Calculated properties

clean β-Si3N4(0001) surface, surface N atom (bonded to 2 Si, and to Al of the adsorbate; 0.3 Å below the adsorbate-free surface's top heavy atom) beside intact adsorbed AlMe2Cl, adsorbed at a surface density of 0.67 × 10¹⁴ per cm² by PBEsol ΔSCF on r2SCAN+rVV10 geometries (remark: its lab check passed, but had no case like this; the surface is metastable, as it has a lower form; at best metastable, as a reacted form is lower) → core-level N 1s binding energy (from the vacuum level of the adsorbate-free surface, calibrated to one measured line) 403.16 eV, core-level N 1s binding-energy shift (relative to the substrate's own line) 0.35 eV
In2O3 (Ia-3) with H on 4.17% of the O sites (1.9×10²¹ cm⁻³), periodic array of neutral dopants, at the undoped r2SCAN lattice, no spin-orbit coupling by r2SCAN (remark: not checked against measurements) → Fermi level above the conduction band edge (undoped host with as many electrons in rigid bands) 1.691 eV, density of states at the Fermi level (undoped host with as many electrons in rigid bands) 2.4e+21 per eV per cm³
V_O + 2H near the interface of a-Al2O3 on bixbyite In2O3(001), a-Al2O3 side of interface 1, d = 0.1 Å by HSE06 (remark: one site in one model; the passivant doesn't stay bonded at the defect; its depth differs with its charge) → net spin moment (charge state +2) 0.00 μB
free-standing β-Ga2O3 (001) slab (C2/m phase) with 6 cation layers, 2 HCl adsorbed per side per 37 Å², (2×1) surface unit cell, indices of the 12.2 × 3.0 × 5.8 Å bulk cell by r2SCAN+rVV10 (remark: not checked against measurements) → mean bond length of OH bound to 2 cations (at the surface) 1.92 Å, mean Bader charge of OH bound to 2 cations (at the surface) -0.66 e
solid Os(C6H8)(C6H6) (C6H8 has SMILES C1=CCCC=C1), molecular crystal, space group P212121, 4 formula units per primitive cell, hypothetical packing copied from the Ru analogue by rev-vdW-DF2 (remark: this method missed its lab check on differences between like compounds; this functional's sublimation energies depend on the pseudopotentials) → static sublimation energy (no vibrations) 102.9 kJ/mol, sublimation enthalpy at 298 K (estimated as the static energy minus 2RT) 97.9 kJ/mol, energy to separate the crystal into unrelaxed molecules 104.0 kJ/mol, energy change of a free molecule on relaxing from its shape in the crystal -1.1 kJ/mol
α-quartz SiO2(0001) with 9.7 geminal silanols per nm², surface Si atom (bonded to 3 O, and to C of the adsorbate; 1.0 Å below the adsorbate-free surface's top heavy atom) beside reacted CH2 (turned into CH3O (with OH from the slab, on Si)), coverage 0.70 per nm² by HSE06 ΔSCF on r2SCAN+rVV10 geometries (remark: its lab check passed, but had no case like this; other products may be lower) → core-level Si 2p3/2 binding energy (from the vacuum level of the adsorbate-free surface, calibrated to one measured line) 108.11 eV, core-level Si 2p3/2 binding-energy shift (relative to the substrate's own line) -0.62 eV
bond-cleaving attack of HF, accompanied by H3PO4, on the Si–N bond of the Si3N4 cluster model SiF3-NHSiH3 in water, reactants plus 3 explicit H2O, preformed etchant complex conc. 1 M, associative mechanism by LC-ωPBE-D3(BJ)/SMD//B3LYP-D4 (remark: this method missed its lab check; the change with temperature is unreliable; rough, as its top isn't a saddle; ωB97M-V's Si-N barriers are far below those from measured etch rates) → log10 of the Eyring rate per bond in s⁻¹ (80 °C, 1 mol/L of preassociated etchant) 4.4, log10 of the Eyring rate per bond in s⁻¹ (160 °C, 1 mol/L of preassociated etchant) 6.1
gaseous IrH(CH3O)(acac)(CO), acac: acetylacetonate by ωB97X-D3(BJ) → dipole moment 3.50 D
homogeneous gas reaction in which SiBr4 and Si2H6 swap ligands to yield SiHBr3 and SiH3SiH2Br by PW6B95-D3(BJ)//ωB97X-D3(BJ) (remark: not checked against measurements) → activation enthalpy at 298 K (from separated reactants, singlet path) 158.1 kJ/mol
a free-standing (110) film of 6 cation layers cut from tetragonal (P42/nmc) Hf0.5Zr0.5O2, indexed on a 3.6 × 3.6 × 5.2 Å cell, Hf and Zr in alternate planes, with 2 × (O added as a peroxide) on each face per 26 Å² cell by r2SCAN+rVV10 (remark: not checked against measurements; it may have no barrier to the lower form; only metastable) → effective coordination number in cation layer 1 (counted from the surface, mean of both faces) 6.4, effective coordination number in cation layer 2 (counted from the surface, mean of both faces) 6.8, effective coordination number in cation layer 3 (counted from the surface, mean of both faces) 6.6
C2H⁻ + F dissociation channel of electron attachment to an isolated C2HF molecule, parent molecule: fluoroacetylene by PBE0-D3(BJ)//ωB97X-D3(BJ) (remark: not checked against measurements) → thermochemical threshold energy at 0 K 2.73 eV
MoO2(NH)Cl* → MoO2Cl* + NH* on the Mo/N-terminated β-Mo2N(001) surface by harmonic transition-state theory on rev-vdW-DF2 (remark: this method missed its lab check on barriers) → log10 of the backward rate constant in s⁻¹ (300 °C, per site at unit coverages) 4.0
single Ru adatom on Ru(0001) under 1.5% biaxial compressive strain by r2SCAN+rVV10 (remark: functionals disagree on its spin) → distance to the nearest Ru atom (at the easiest hop's saddle) 2.39 Å, height above the clean surface's outermost atom (at the easiest hop's saddle) 1.95 Å, Bader charge (at the easiest hop's saddle) 0.08 e, magnitude of its Hirshfeld spin moment (at the easiest hop's saddle) 2.13 μB
TiSi2 deposition by thermal ALD on (111)-oriented, silicon-terminated C54 TiSi2 exposed to Ti(CH3)Cl3 and then Si3H8 in each cycle, doses: 10 Pa for 2 s then 100 Pa for 10 s, with 5 s purges by a mean-field microkinetic model on optB88-vdW//rev-vdW-DF2 (worse than guessing on published processes) (remark: this model missed its lab check; the model has no sink for the precursor's carbon, so any that stays limits growth; saturation is unsure, as dense layers rebuild the surface; no growth of TiSi2, with solid C favoured; that may be false, as this functional puts deposition too far uphill) → net Si growth per cycle (100 °C) 0.00 atoms/nm², net Ti growth per cycle (100 °C) 0.00 atoms/nm², net Si growth per cycle (200 °C) 0.00 atoms/nm², net Ti growth per cycle (200 °C) 0.00 atoms/nm², net Si growth per cycle (300 °C) 0.00 atoms/nm², net Ti growth per cycle (300 °C) 0.00 atoms/nm²
Al–Sb bond cleavage in Al(OH)2(H2O)-SbH2 (a cluster model of AlSb) by HBr in aqueous solution, 3 more waters included explicitly, 1 mol dm⁻³ etchant with its components already associated, metal first takes up the new ligand by ωB97M-V/SMD//B3LYP-D4 (remark: this method missed its lab check; includes the metal's uptake of water; the metal may hold too few waters) → electronic energy of the product complex relative to the separated reactants -123.5 kJ/mol
a-InGaZnO4 at a low density of 5.53 g/cm³, Ga atom (bonded to 4 O; 3.18 Å from the defect) at an O vacancy holding one H (charge -1; as H on metal; the missing O was bonded to 2 In, 1 Ga and 1 Zn; nearest metals Zn at 1.9 Å, Ga at 2.0 Å, In at 2.6 Å, In at 2.8 Å and Ga at 3.2 Å) by HSE06 on r2SCAN geometries (remark: such values missed their lab check; a learned potential made the glass; metals trap two of the electrons, and in HSE06 such forms are almost never as stable as charge +1) → quadrupole coupling C_Q of ⁷¹Ga -27.7 MHz
amorphous In-Ga-Zn oxide (In:Ga:Zn = 2:1:2), Ga atom (bonded to 4 O; 3.94 Å from the defect) at an O vacancy holding one H (charge +1; as H on metal; the missing O was bonded to 2 In and 2 Zn; nearest metals Zn at 1.8 Å, Zn at 1.9 Å, In at 2.2 Å, In at 2.6 Å and Ga at 3.4 Å) by r2SCAN (remark: not checked against measurements; a learned potential made the glass; without the cell's charged background, about 0.2 eV higher per unit of positive charge; with the core hole its sign may differ) → initial-state Ga 1s binding-energy shift (relative to its element's mean in the defect-free film) -0.11 eV, initial-state Ga 1s binding-energy shift (relative to the same atom without the defect) -0.03 eV
cubic Laves phase SrPd2, r2SCAN lattice parameters and atomic positions by r2SCAN + spin-orbit coupling + Boltzmann transport with a constant mean free path (remark: the same calculation in r2SCAN missed its lab check; the mean Hall coefficient's sign depends on the scattering that is assumed) → ordinary weak-field Hall coefficient at 295 K (negative if electron-like) -17.3 ×10⁻¹⁰ m³/C
appearance of Co⁺ from gas-phase CoCl under electron impact (co-products: Cl + 2 e⁻) by ωB97M-V//ωB97X-D3(BJ) (remark: not checked against measurements; the double hybrid and the other functionals disagree) → thermochemical threshold energy at 0 K 11.41 eV
initially bare Cu(110), after adsorbing 16.7 O per nm², 0.72 nm² cell by r2SCAN+rVV10 (remark: a rebuilt layer, which a real surface needn't reach; from a provisional projection; r2SCAN+rVV10's magnetism here may be an artefact) → mean ICOHP of the intact back bonds to Cu before the modification (lifted surface Cu bonded to 2 O of the added atoms) -0.92 eV, mean ICOHP of the intact back bonds to Cu after the modification (lifted surface Cu bonded to 2 O of the added atoms) -0.39 eV
dissociation step *Si(CH3)(OH) → *CH3 + *SiOH on the (110) facet of Mo by harmonic transition-state theory on RPBE//rev-vdW-DF2 → log10 of the forward rate constant in s⁻¹ (200 °C) 7.3, log10 of the forward rate constant in s⁻¹ (300 °C) 8.3, log10 of the forward rate constant in s⁻¹ (400 °C) 9.0, log10 of the backward rate constant in s⁻¹ (300 °C, per site at unit coverages) 3.6
Al [Fm-3m], mode I cleavage on (310), stepped cleavage surface, 6.31 Å × 7.98 Å surface cell by RPBE on rescaled r2SCAN geometries (remark: not checked against measurements) → relaxed work of separation (both faces together, for the lowest structure found in r2SCAN) 1.858 J/m²
water-solvated [InF2(OH)(H2O)3] complex, octahedral, spin multiplicity 1 by ωB97M-V/SMD//B3LYP-D4 with no outer waters → intrinsic atomic orbital charge on In 1.65 e, mean intrinsic atomic orbital charge per F ligand -0.73 e, intrinsic atomic orbital charge on the hydroxide ligand -0.64 e, mean intrinsic atomic orbital charge per water ligand 0.15 e, intrinsic atomic orbital charge on the most positive H 0.436 e
aqueous [Sc(C3H2O4)(H2O)4]⁺, octahedral, singlet, ligand bound by 2 carboxyl O; ligand, in any protonation state: malonate by ωB97M-V/SMD//B3LYP-D4 with 12 explicit outer waters → total intrinsic atomic orbital charge on the outer waters 0.52 e
free-standing (100)-cut membrane of rutile-structured TiO2 (P42/mnm) comprising 6 cationic layers, 2×2 in-plane cell, uptake of 8 H2O per face per 54 Å² by one-shot HSE06 on r2SCAN+rVV10 orbitals and geometries (remark: not checked against measurements; these methods wrongly put other TiO2 phases below rutile) → energy relative to the bulk rutile (P42/mnm) phase and free H2O at 0 K -215.5 meV per cation
P substituting for Al at the Σ3 (111)[1-10] symmetric tilt grain boundary in CsCl-type RhAl, substituting on the most compressed Al site, one solute atom per 0.61 nm² by r2SCAN (remark: not checked against measurements) → segregation energy from a substitutional site in bulk RhAl (negative if bound) -0.39 eV
wurtzite-type GaN with charge-balanced vacancy concentrations of 2.08% on the cation sublattice and 2.08% on the N sublattice, variable-cell relaxation to zero stress, Ga47N47 supercell by LDA (remark: the same calculation in r2SCAN+rVV10 missed its lab check; the gap is narrow, which makes responses unsure) → optical permittivity perpendicular to c 6.15, optical permittivity along c 6.06
Pt [Fm-3m], suspended (111)-oriented film, 1.36 nm in thickness,, 6-atomic-layer film with current flowing along [1-21] at 300 K by r2SCAN on rescaled PBEsol geometries (remark: not checked against measurements) → ballistic conductance per width (Fermi level shifted by -0.2 eV) 32.5 G₀/nm, ballistic conductance per width (Fermi level shifted by -0.1 eV) 32.0 G₀/nm, ballistic conductance per width (Fermi level shifted by +0.1 eV) 25.9 G₀/nm, ballistic conductance per width (Fermi level shifted by +0.2 eV) 22.5 G₀/nm
dissociation of adsorbed C2H6 into adsorbed C2H5 and H on the Hf/N-terminated HfN(100) surface by harmonic transition-state theory on r2SCAN+rVV10//rev-vdW-DF2 (remark: the same calculation in rev-vdW-DF2 missed its lab check on barriers; the program warned about an electronic state) → log10 of the forward rate constant in s⁻¹ (200 °C) 0.3, log10 of the forward rate constant in s⁻¹ (300 °C) 2.3, log10 of the forward rate constant in s⁻¹ (400 °C) 3.7, log10 of the backward rate constant in s⁻¹ (300 °C, per site at unit coverages) -2.4, log10 of the reaction probability per collision from the gas (300 °C) -9.0
the 180° domain wall on (100) in tetragonal BaTiO3, at -1% biaxial strain across the polar axis by HSE06 on r2SCAN+rVV10 geometries (remark: not checked against measurements; may not be converged with the cell's length) → barrier for the whole wall to move one step 82.2 mJ/m²
Si(110) surface with its remaining dangling bonds terminated by H, reaction GeCl2(g) → GeCl2* (addition to dangling bonds; the Ge atom bridges the two sites) at two bonded surface atoms (bare Ge and bare Ge), lateral cell area of 1.25 nm² by transition-state theory on HSE06-D3(BJ)//r2SCAN+rVV10 with a CCSD(T) cluster correction (remark: r2SCAN+rVV10 missed its lab check on barriers; a barrierless path may exist) → log10 of the rate of crossing the barrier in s⁻¹ (from the gas at 1 Torr, per free site, 600 °C) 4.2, log10 of the rate of crossing the barrier in s⁻¹ (from the gas at 1 Torr, per free site, 800 °C) 3.7, log10 of the rate of crossing the barrier in s⁻¹ (from the gas at 1 Torr, per free site, 1000 °C) 3.4, log10 of the rate constant of crossing the barrier in s⁻¹ (from the adsorbed state, 400 °C) 10.9, log10 of the rate constant of crossing the barrier in s⁻¹ (from the adsorbed state, 600 °C) 11.2, log10 of the rate constant of crossing the barrier in s⁻¹ (from the adsorbed state, 800 °C) 11.4
amorphous phase of In-Ga-Zn-O with 1:4:1 cation stoichiometry, O atom (neighbours Ga at 1.88 Å (which has 4 O), Ga at 1.94 Å (4 O), Ga at 2.15 Å (5 O); 2.92 Å from the defect) at an O vacancy (charge +1; the missing O was bonded to 3 In and 1 Ga; nearest metals Ga at 1.9 Å, In at 2.3 Å, In at 2.6 Å, In at 2.6 Å and Ga at 3.2 Å) by r2SCAN (remark: not checked against measurements; a learned potential made the glass; this form is never the stable one in HSE06) → isotropic ¹⁷O hyperfine coupling -61.1 MHz, principal ¹⁷O hyperfine value (smallest in size) -51.4 MHz, principal ¹⁷O hyperfine value (middle in size) -51.5 MHz, principal ¹⁷O hyperfine value (largest in size) -80.5 MHz